Simulation summary

tetragonal BiCuOTe (bismuth copper oxytelluride) (P4/nmm) by DFT-r2SCAN → density 8.83 g/cm^3, signed distance to the hull of all other phases (positive above) 23 meV/atom, E_coh per atom 3.41 eV/atom, D(EF) 0.02 per eV per atom
rhombohedral TlCuO (R-3c) by r2SCAN+U → shear modulus 7 GPa, E-modulus 19 GPa
Sc2TeSe2 (Immm) by r2SCAN+rVV10 → lattice thermal conductivity along the most conductive direction at 300 K (BTE, r2SCAN) 7.49 W/mK
tetragonal LiCu2O3 (I-4m2) by DFT-r2SCAN → shear modulus 21 GPa, E-modulus 59 GPa
rhombohedral LuHfC2 (R-3m) by DFT-r2SCAN → density 11.70 g/cm^3, signed distance to the hull of all other phases (positive above) 109 meV/atom, E_coh per atom 7.17 eV/atom, D(EF) 0.42 per eV per atom
HfAl4C4 (P63mc), (10-11) surface by DFT-r2SCAN (remark: may be polar) → surface energy 2.2 J/m2
tetragonal LiBaO (P4/nmm) by DFT-r2SCAN → formation energy from the elements -1.8 eV/atom
CdIn2HfN4 (I-42m) by DFT-r2SCAN → atomic volume 16 A^3/atom
hexagonal CsV3Te2O12 (P63), temperature: 300 by Boltzmann equation in PET-MAD, on a structure that the potential relaxed and DFT didn't → MLIP-BTE ⟨κ_lat⟩ at 300 K 1.71 W/mK, largest principal value of the lattice thermal conductivity tensor at 300 K (machine learning interatomic potential, phonon BTE) 1.74 W/mK, LTC in the most thermally resistive direction at 300 K from the phonon Boltzmann equation with MLIP force constants 1.65 W/mK, MLIP-based Boltzmann-transport lattice thermal conductivity anisotropy (highest/lowest direction) at 300 K 1.06, MLIP-BTE average κ_lat at 300 K with no isotope scattering 1.77 W/mK, mean ratio of phonon linewidth to phonon frequency at 300 K from the Boltzmann equation with MLIP force constants 1.81 %
trigonal PtSeS (P3m1), temperature: 600, bands: hse06 by Boltzmann transport with scattering in proportion to the density of states (r2SCAN's bands fitted to HSE06's, with spin-orbit coupling) → Seebeck coefficient α (no doping, 600 K, 1/τ ∝ DOS) 78 μV/K
orthorhombic YScTe2 (Pmma) by DFT-r2SCAN → signed distance to the hull of all other phases (positive above) 27 meV/atom, D(EF) 0.64 per eV per atom
HfMnFe2Co4 (P4/mmm) by DFT-PBEsol → intrinsic (phonon-limited) resistivity along the easy transport direction at 300 K 9.89 micro-ohm cm, average current spin polarisation with electron–phonon scattering alone 56 %, unsigned mean current spin polarisation with phonon scattering alone 56 %, highest spin polarisation of the phonon-limited conductivity along any direction 57 %